Calculated properties

| compound | space group | system | functional | result |
|---|---|---|---|---|
| ordered Mg0.5Zn0.5F2 | Cmmm, #65 | Li_Zn, 1 in 4 | PBE | lattice parameter a 6.691 angstrom; length of lattice vector b 6.710 angstrom; unit-cell parameter c 3.090 angstrom; average distance from the impurity site to the 6 nearest atoms 2.067 angstrom; atomic volume change ΔΩ/Ω_0 -1.791 % |
| zinc-blende gallium monophosphide(1 1 0) | F-43m, #216 | 15.4 Å film | PBEsol | average nearest-neighbor distance ⟨d_NN⟩ 2.340 angstrom; separation of the film's two opposite outermost atomic planes 13.88 angstrom; shortest interatomic distance d_min 2.319 angstrom |